{"formula": "collinsite (Ca2Mg(PO4)2·2H2O)", "case": "V_H, 2i site, fractional coordinates 0.08, 0.17, 0.68, growth regime where this defect forms most readily", "xc": "r2SCAN with HSE06 band edges", "formation energy with Fermi level in mid gap [eV]": 0.04}